crystal  symmetry  method  magnetic moment [μB per atom]
S₄V₃  P6₃/m  r2SCAN meta-GGA  0.00
CrB-type GaLa  -  r2SCAN meta-GGA  0.04